First-principles data

r2SCAN+rVV10 run on C₁₄H₁₀Br₂Cu₂N₄ (C2/c) finished: elastic stiffness constant C11 = 13.9 GPa, elastic stiffness constant C12 = 6.2 GPa, elastic stiffness constant C13 = 10.9 GPa, elastic stiffness constant C22 = 18.4 GPa, elastic stiffness constant C23 = 10.8 GPa, elastic stiffness constant C33 = 58.5 GPa